When monoclinic Y$_2$TaNbO$_8$ (C2, no. 5) is calculated with MACE-MPA-0 (machine-learned potential) (remark: without LO-TO splitting), the top optical phonon is 775 cm⁻¹.